Simulation summary

S8 Sc1 Tb6 in No. 225
functional: r²SCAN
electrical resistivity due to phonon scattering at 300 K in the direction of highest conductivity, calculated with r²SCAN: 29.47 μΩ cm

In3 S4 in No. 12
functional: r²SCAN
electrical resistivity due to phonon scattering at 300 K in the direction of highest conductivity, calculated with r²SCAN: 49.36 μΩ cm
maximum-to-minimum directional resistivity ratio from the r²SCAN functional: 7.50
ρph(77 K) from Ziman's formula with r2SCAN: 13.07 μΩ cm
temperature coefficient of resistivity (TCR) due to electron-phonon scattering at 300 K, calculated with r2SCAN: 0.359 % per K
Drude relaxation time at 300 K (r2SCAN): 5.6 fs
r2SCAN plasma frequency: 3.35 eV

N3 Y1 Zr2 in No. 139
functional: r²SCAN
electrical resistivity due to phonon scattering at 300 K in the direction of highest conductivity, calculated with r²SCAN: 21.05 μΩ cm

Pd5B2 in C2/c
functional: r²SCAN
electrical resistivity due to phonon scattering at 300 K in the direction of highest conductivity, calculated with r²SCAN: 17.47 μΩ cm
maximum-to-minimum directional resistivity ratio from the r²SCAN functional: 1.32
ρph(77 K) from Ziman's formula with r2SCAN: 3.06 μΩ cm
temperature coefficient of resistivity (TCR) due to electron-phonon scattering at 300 K, calculated with r2SCAN: 0.378 % per K
Drude relaxation time at 300 K (r2SCAN): 14.0 fs
r2SCAN plasma frequency: 4.26 eV

Lu2Ir3Si5 in Ibam
functional: r²SCAN
electrical resistivity due to phonon scattering at 300 K in the direction of highest conductivity, calculated with r²SCAN: 72.41 μΩ cm

P4 S1 Sc5 in No. 87
functional: r²SCAN
electrical resistivity due to phonon scattering at 300 K in the direction of highest conductivity, calculated with r²SCAN: 13.43 μΩ cm
maximum-to-minimum directional resistivity ratio from the r²SCAN functional: 1.07
ρph(77 K) from Ziman's formula with r2SCAN: 1.01 μΩ cm
temperature coefficient of the phonon-limited resistivity at 300 K: 0.418 % per K
Drude relaxation time at 300 K (r2SCAN): 25.2 fs
r2SCAN plasma frequency: 3.71 eV

ordered Hf₀.₅Zr₀.₅N in No. 166
functional: r²SCAN
electrical resistivity due to phonon scattering at 300 K in the direction of highest conductivity, calculated with r²SCAN: 17.49 μΩ cm
maximum-to-minimum directional resistivity ratio from the r²SCAN functional: 1.22
ρph(77 K) from Ziman's formula with r2SCAN: 2.21 μΩ cm
temperature coefficient of resistivity (TCR) due to electron-phonon scattering at 300 K, calculated with r2SCAN: 0.410 % per K
Drude relaxation time at 300 K (r2SCAN): 4.2 fs
r2SCAN plasma frequency: 7.88 eV

ScPtCu2 in I4/mmm
functional: r²SCAN
electrical resistivity due to phonon scattering at 300 K in the direction of highest conductivity, calculated with r²SCAN: 9.15 μΩ cm